Computed values

1. Ti₂TaNbMo₄ (P2₁/m), superlattice period 2 + 2: GGA-PBE average distance from Nb to its 14 nearest neighbors 2.959 Å, average distance from Ta to its 14 nearest neighbors 2.958 Å